Formula, Symmetry, Theory, Remark, "Energy of mixing ΔE_mix (reference states: AuAg3In and AuPd3In, both in space group R3m) [meV/atom]"
Au2Ag3Pd3In2, Pm, LAK, doubtful: it includes the strain energy of another functional's geometry, -33.20